Calculated properties

| formula | space group | functional | E_form [eV atom⁻¹] |
|---|---|---|---|
| MnFeVO5 | C2/c, monoclinic | r2SCAN | -2.14 |
| NaInS2 | Fd-3m | PBE | -0.87 |